Calculated properties

At the r²SCAN level, trigonal ZnSnF₆ (#163) shows a DOS effective mass md* of the conduction band of 0.52 m₀, an effective density of states at the conduction band edge at 300 K of 9.4e+18 cm⁻³, an energy separation to the next conduction band of 1.55 eV, a hole effective mass mp* of 5.2 m₀, a hole density-of-states effective mass of 11 m₀ and a Nv at 300 K of 9.7e+20 cm⁻³.
At the r2SCAN+U level, CeCr2VO6 (R3) shows a DOS effective mass md* of the conduction band of 15 m₀, an effective density of states at the conduction band edge at 300 K of 1.4e+21 cm⁻³, an energy of the next same-spin conduction band above the lowest conduction band of 0.78 eV, an energy offset to the CBM of the other spin channel of 0.80 eV, a hole density-of-states effective mass of 32 m₀ and a Nv at 300 K of 4.5e+21 cm⁻³.
At the r²SCAN level, monoclinic Li₂RuCdH₆ (#8) shows a DOS effective mass md* of the conduction band of 2.1 m₀, an effective density of states at the conduction band edge at 300 K of 7.9e+19 cm⁻³, an energy separation to the next conduction band of 0.21 eV, a hole effective mass mp* of 3.6 m₀, a hole density-of-states effective mass of 6.9 m₀ and a Nv at 300 K of 4.5e+20 cm⁻³.
At the r²SCAN level, cubic CuBC₄N₄ (#215) shows a DOS effective mass md* of the conduction band of 12 m₀, an effective density of states at the conduction band edge at 300 K of 1.1e+21 cm⁻³, an energy separation to the next conduction band of 0.00 eV, a hole effective mass mp* of 6.5 m₀, a hole density-of-states effective mass of 20 m₀ and a Nv at 300 K of 2.2e+21 cm⁻³.
According to r²SCAN, BaLu2PdO5 (P4/mbm) has a DOS effective mass md* of the conduction band of 8.1 m₀, an effective density of states at the conduction band edge at 300 K of 5.7e+20 cm⁻³, an energy separation to the next conduction band of 0.00 eV, a hole effective mass mp* of 2.9 m₀, a hole density-of-states effective mass of 4.3 m₀ and a Nv at 300 K of 2.2e+20 cm⁻³.
According to r²SCAN, monoclinic CaPb₂PuO₆ (#14) has a DOS effective mass md* of the conduction band of 6.6 m₀, an effective density of states at the conduction band edge at 300 K of 4.3e+20 cm⁻³, an energy of the next same-spin conduction band above the lowest conduction band of 0.00 eV, an energy offset to the CBM of the other spin channel of 0.59 eV, a hole effective mass mp* of 4.7 m₀ and a hole density-of-states effective mass of 3.8 m₀.
At the r²SCAN level, rhombohedral BaC₂O₂N₂ (#167) shows a DOS effective mass md* of the conduction band of 5.4 m₀, an effective density of states at the conduction band edge at 300 K of 3.2e+20 cm⁻³, an energy separation to the next conduction band of 0.00 eV, a hole effective mass mp* of 15 m₀, a hole density-of-states effective mass of 19 m₀ and a Nv at 300 K of 2e+21 cm⁻³.
At the r²SCAN level, trigonal BaYIO₆ (#149) shows a DOS effective mass md* of the conduction band of 0.62 m₀, an effective density of states at the conduction band edge at 300 K of 1.2e+19 cm⁻³, an energy separation to the next conduction band of 3.57 eV, a hole effective mass mp* of 4.5 m₀, a hole density-of-states effective mass of 3.6 m₀ and a Nv at 300 K of 1.7e+20 cm⁻³.
At the r2SCAN+rVV10 level, Cs6K3AlSb4 (P63/mmc) shows a DOS effective mass md* of the conduction band of 0.48 m₀, an effective density of states at the conduction band edge at 300 K of 8.2e+18 cm⁻³, an energy separation to the next conduction band of 0.01 eV, a hole effective mass mp* of 1.6 m₀, a hole density-of-states effective mass of 1.3 m₀ and a Nv at 300 K of 3.9e+19 cm⁻³.
At the r2SCAN+rVV10 level, orthorhombic PaBrCl₄ (#58) shows a DOS effective mass md* of the conduction band of 40 m₀, an effective density of states at the conduction band edge at 300 K of 6.3e+21 cm⁻³, an energy separation to the next conduction band of 0.00 eV, a hole effective mass mp* of 5.1 m₀, a hole density-of-states effective mass of 7.1 m₀ and a Nv at 300 K of 4.7e+20 cm⁻³.
At the r²SCAN level, monoclinic RbCuPdS₅ (#11) shows a DOS effective mass md* of the conduction band of 5.2 m₀, an effective density of states at the conduction band edge at 300 K of 2.9e+20 cm⁻³, an energy separation to the next conduction band of 0.00 eV, a hole effective mass mp* of 1.3 m₀, a hole density-of-states effective mass of 2.7 m₀ and a Nv at 300 K of 1.1e+20 cm⁻³.
According to r2SCAN+rVV10, monoclinic Cs₆Ho₂₁S₃₄Cl (#12) has a DOS effective mass md* of the conduction band of 1.4 m₀, an effective density of states at the conduction band edge at 300 K of 4.4e+19 cm⁻³, an energy separation to the next conduction band of 0.03 eV, a hole effective mass mp* of 2.7 m₀, a hole density-of-states effective mass of 3.8 m₀ and a Nv at 300 K of 1.8e+20 cm⁻³.